Calculated properties

At the PET-OMat-S (machine-learned potential) level, Hf₃Zn₂In in P4/mmm, no. 123 shows a bulk modulus B0 of 102 GPa.
At the MACE-MPA-0 (machine-learned potential) level, Nb₄CoIr₃ in Pm, no. 6 shows a bulk modulus B0 of 227 GPa.
At the GGA-PBEsol level, Cd₂Hg₂SiGeSe₈ in C2, no. 5 shows a bulk modulus B0 of 35 GPa.
At the SevenNet-l3i5 (machine-learned potential) level, Ru2Co2CuAl5 in P4/mmm shows a bulk modulus B0 of 164 GPa.
At the PET-MAD-S 1.6 (machine-learned potential) level, Y₃Au₂Al in P4/mmm, no. 123 shows a bulk modulus B0 of 77 GPa.
At the HSE level, ZrRu2Si2 in I4/mmm shows a bulk modulus B0 of 211 GPa.
At the r²SCAN level, ZnAl2Se4 in Fd-3m shows a bulk modulus B0 of 76 GPa. Experimentally, ZnAl2Se4 (defect chalcopyrite, I-4) has a bulk modulus of 43.7 GPa (second-order Birch-Murnaghan fit, high-pressure X-ray diffraction).
At the PET-OMat-S (machine-learned potential) level, Y₆Ir₃Co₂NiZn₃ in Imm2, no. 44 shows a bulk modulus B0 of 100 GPa.